Simulation summary

CoNi₇B₄ (Cmm2); PBEsol+DMFT; largest lasting magnetic moment of any d shell in the paramagnetic regime: 0.390 μ_B; maximum equal-time d-shell moment: 1.472 μ_B; m*/m_band: 1.474
HfTa₂TiO₈ (P2/m), at 5 GPa; PBEsol+DMFT; largest lasting magnetic moment of any d shell in the paramagnetic regime: 0.848 μ_B; maximum equal-time d-shell moment: 1.339 μ_B; m*/m_band: 2.417
Cs2Rh2NiS4 (Cmcm); PBEsol+DMFT; largest lasting magnetic moment of any d shell in the paramagnetic regime: 0.545 μ_B; maximum equal-time d-shell moment: 1.262 μ_B
TaPd (P4/nmm), +1.5% biaxial strain in the (001) plane; PBEsol+DMFT; largest lasting magnetic moment of any d shell in the paramagnetic regime: 0.003 μ_B; maximum equal-time d-shell moment: 0.821 μ_B; m*/m_band: 1.009